When the initial uptake of MoCl5 after the inhibitor pyrrole (100 Pa; a layer with a one-molecule gap in each cell wherever it stays) on bare Mo(110) versus amorphous SiO2 with 4.1 OH per nm² (precursor at 10 Pa) is calculated with transition-state theory on optB88-vdW//r²SCAN+rVV10 (no better than guessing on published processes) (remark: r2SCAN+rVV10 missed its lab check on sticking probabilities; first steps on ideal surfaces, not a film's selectivity; one patch of a glass that a learned potential made; the slab has a lower form; this approach missed its lab check on selectivity; uptake on Mo(110) is rough; uptake on SiO2 is rough), the log10 uptake rate on Mo(110) minus log10 uptake rate on SiO2 at 250 °C is 0.0, the log10 uptake rate on Mo(110) minus log10 uptake rate on SiO2 at 400 °C is 0.4 and the log10 uptake rate on Mo(110) minus log10 uptake rate on SiO2 at 550 °C is 0.9.